First-principles data

* NiAl (Pm-3m), randomly placed interstitial C atoms, 11.8 per 100 lattice sites, begun on the site that a learned potential chose: r2SCAN on PBEsol geometries (remark: the interstitials may not be on their most stable site; many interstitials left their starting site; a cell changed shape, which a film might not allow) change in energy per interstitial (if begun instead on the site that a DFT search chose) 0.00 eV